AuInSn$_{2}$ intermetallic (P4mm, tetragonal) (+1.5% biaxial strain parallel to (001)) was studied in GGA-PBEsol (remark: doubtful), where its energy relative to the unstrained cell equals 0.968 meV/atom.
Pb$_{4}$STe$_{3}$ (Pm, monoclinic) was studied in B3PW91, where its calculated smallest direct gap equals 1.243 eV.
Within PBE0@PBE, Ag$_{2}$MgGeS$_{4}$ (I$\bar{4}$, tetragonal) is found to have a calculated band gap of 3.0 eV.
Y$_{2}$PdInPb$_{4}$ intermetallic (P4/mmm, tetragonal) was studied in PET-OMAD-S (machine-learned potential), where its elastic constant C44 equals 23.72 GPa.